First-principles data

| Compound | System | Method | Remark | Result |
|---|---|---|---|---|
| gas-phase reaction MgMe2 + NH3 → MgMe(NH2) + CH4 | - | ωB97M(2)//PBE0-D3(BJ) | not checked against measurements; the barrier from the reactants' complex may be much higher | activation enthalpy at 298 K (one step, from separated reactants) 19.1 kJ/mol |
| gas-phase reaction BMe2(vinyl) → BHMe2 + C2H2 | - | PBE0-D3(BJ) | not checked against measurements | activation enthalpy at 298 K (one step) 221.7 kJ/mol; activation entropy at 298 K and 1 bar (one step) -14 J/(mol K) |
| gas-phase reaction NiHF → Ni + HF | - | PBE0-D3(BJ) | not checked against measurements | activation enthalpy at 298 K (one step) 180.8 kJ/mol; activation entropy at 298 K and 1 bar (one step) 1 J/(mol K) |
| gas-phase reaction SiF₄ + HCl → SiClF₃ + HF | - | r2SCAN-D4//ωB97X-D3(BJ) | the same calculation in ωB97M-V missed its lab check on activation energies | activation enthalpy at 298 K (from separated reactants, singlet path) 138.9 kJ/mol |
| the gas-phase ligand exchange Ni(CH2CHCH2)Cp + Zn(C2H5)2 → Ni(C2H5)Cp + Zn(CH2CHCH2)(C2H5) | - | r2SCAN-D4//ωB97X-D3(BJ) | not checked against measurements; the saddle lies below the separated products | activation enthalpy at 298 K (from separated reactants, singlet path) -2.4 kJ/mol |
| gas-phase reaction RhCp(cod) + NH3 → Rh(NH2)(cod) + CpH | cod: 1,5-cyclooctadiene | CCSD(T)//PBE0-D3(BJ) | not checked against measurements; the saddle lies below the separated products; the barrier from the reactants' complex may be much higher | activation enthalpy at 298 K (one step, from separated reactants) 160.4 kJ/mol |
| gas-phase abstraction reaction of SiH(CH₃)₃ with OH to give Si(CH₃)₃ and H₂O | - | PBE0-D3(BJ)//ωB97X-D3(BJ) | the same calculation in ωB97M-V missed its lab check on activation energies | activation enthalpy at 298 K (from separated reactants, doublet path) -9.7 kJ/mol |
| gas-phase reaction RhCl₃ + N₂H₄ → Rh(NH₂NH)Cl₂ + HCl | - | CCSD(T)//ωB97X-D3(BJ) | the same calculation in ωB97M-V missed its lab check on activation energies; the saddle lies below the separated products; a ground state's spin is unsure; its basis overbinds saddles with such heavy atoms, so the barrier is probably too low | activation enthalpy at 298 K (from separated reactants, singlet path) -157.2 kJ/mol |
| gas-phase reaction Hf(nBu)(NMe2)3 → HfH(NMe2)3 + C4H8 | C4H8: 1-butene | ωB97M(2)//PBE0-D3(BJ) | not checked against measurements | activation enthalpy at 298 K (one step) 131.1 kJ/mol |
| gas-phase reaction SiMe3(OMe) + NH3 → SiMe3(NH2) + MeOH | - | r2SCAN-D4//PBE0-D3(BJ) | not checked against measurements; the barrier from the reactants' complex may be much higher | activation enthalpy at 298 K (one step, from separated reactants) 132.9 kJ/mol |
| gas-phase reaction Hf(NMe2)3(NEtMe) → Hf(NHMe)(NMe2)3 + C2H4 | - | ωB97M-V//PBE0-D3(BJ) | not checked against measurements | activation enthalpy at 298 K (one step) 277.8 kJ/mol; Gibbs energy of activation at 298 K and 1 bar (one step) 278 kJ/mol; Gibbs energy of activation at 500 K and 1 bar (one step) 278 kJ/mol; Gibbs energy of activation at 700 K and 1 bar (one step) 279 kJ/mol |
| gas-phase reaction TeHPh → Te + C6H6 | - | ωB97M(2)//PBE0-D3(BJ) | not checked against measurements; the products need a change of spin | activation enthalpy at 298 K (one step) 134.1 kJ/mol |
| gas-phase oxidative addition MoCp(CO)(NO) + H2O → MoHCp(OH)(CO)(NO) | - | r2SCAN-D4//ωB97X-D3(BJ) (ωB97X-V for some structures) | the same calculation in ωB97M-V missed its lab check on activation energies | activation enthalpy at 298 K (from separated reactants, singlet path) -24.1 kJ/mol |
| gas-phase reaction Ca(OEt)2 → CaH(OEt) + MeCHO | - | CCSD(T)//PBE0-D3(BJ) | not checked against measurements; the saddle lies below the separated products | activation enthalpy at 298 K (one step) 148.6 kJ/mol |
| gas-phase reaction NbMe5 + NH3 → NbMe4(NH2) + CH4 | - | ωB97M(2)//PBE0-D3(BJ) | not checked against measurements; the barrier from the reactants' complex may be much higher | activation enthalpy at 298 K (one step, from separated reactants) 41.2 kJ/mol |
| the gas-phase reaction NbH5 + H2O → NbH4(OH) + H2 | - | CCSD(T)//ωB97M-V | not checked against measurements; the reactants first form a complex; the barrier from the reactants' complex may be much higher | activation enthalpy at 298 K (one step, from separated reactants) -65.4 kJ/mol |